First-principles data

1. LiSbTe2 (P-3m1), (11-20) surface, 8.5 Å film: GGA-PBEsol mean NN distance 2.795 Å, slab thickness between the outermost nuclei 6.739 Å, min. internuclear distance 2.756 Å
2. rutile magnesium fluoride, (100) slab, 11.7 Å thick layer: GGA-PBE electron affinity (EA) 3.14 eV